Computed values

| compound | theory | q_Ir (Hirshfeld, product 1) [e] | length of the new chlorine–hydrogen bond in the second reaction product [Å] | Mayer's bond order for the new chlorine-hydrogen bond in the second-listed product | Cl Hirshfeld charge (product 2) [e] |
|---|---|---|---|---|---|
| gas-phase abstraction Ir(EtCp)(CO)2 + Cl → Ir(cyclo[C(CH2CH2)CHCHCHCH])(CO)2 + HCl | ωB97X-D3(BJ) | 0.04 | 1.28 | 0.99 | -0.13 |